Computed values

Task: estimate the DFT (r2SCAN) result for NaCaBiF6 (P3).
Answer: net magnetic moment 0.00 μB per atom

Q: What does optB86b-vdW give for ZrBr (R3̄m)?
A: The net magnetic moment is 0.00 μB per atom.

Task: estimate the DFT (r2SCAN) result for cubic YSn₃.
Answer: net magnetic moment 0.00 μB per atom

Task: estimate the r²SCAN+rVV10 result for Zr₂Se₃S (Pm).
Answer: net magnetic moment 0.00 μB per atom

Task: estimate the r²SCAN+rVV10 result for CdBeS₂ (Pna2₁).
Answer: net magnetic moment 0.00 μB per atom

Q: What does DFT (r2SCAN) give for Li₆MgAl₂ (Pnnm)?
A: The net magnetic moment is 0.00 μB per atom.

Q: What does r²SCAN+rVV10 give for half-Heusler ScRhTe?
A: The net magnetic moment is 0.00 μB per atom.

Q: What does DFT (r2SCAN) give for tetragonal Ru₂Ge₃?
A: The net magnetic moment is 0.00 μB per atom.